Simulation summary

1. Sc3AlIn2N6 [Pmm2]: SevenNet-l3i5 (machine-learned potential) (remark: doubtful: the cell and its end members may not have kept one structure) enthalpy of mixing ΔH$_{mix}$ from the Pmm2 end members ScInN$_{2}$ and ScAlN$_{2}$ 46.95 meV per atom